DFT results

Task: estimate the r2SCAN+SOC result for AlMn2V3 (P4mm, tetragonal).
Answer: MAE per unit volume -0.016 MJ/m³ and anisotropy energy E_ani -0.0016 meV per magnetic atom